Calculations on the (1 2 1) surface plane of cementite (iron carbide) (Pnma) with r2SCAN meta-GGA yield a work function of 4.4 eV.

With r2SCAN meta-GGA, we obtain for the (112) surface of TiV2Cr (Immm) a work function of 4.4 eV.

Calculations on the (100) surface of KSmB12 (Fm-3m) with r2SCAN meta-GGA yield a work function of 3.5 eV.

Calculations on tetragonal MnCo₈ (2 1 1) (I4/mmm) with r2SCAN meta-GGA yield a work function of 4.4 eV.

Calculations on orthorhombic HoPt (1 1 0) (Cmcm) with r2SCAN meta-GGA yield a work function of 2.6 eV.

Calculations on orthorhombic La₂Pt₄Cu₃ (0 2 1) (Cmce) with r2SCAN meta-GGA yield a work function of 4.2 eV.

Calculations on the (20-23) surface of TiTa6Nb2 (P-3m1) with r2SCAN meta-GGA yield a work function of 3.7 eV.

Calculations on orthorhombic Pd₂Zn (0 1 0) (Pnma) with r2SCAN meta-GGA yield a work function of 4.7 eV.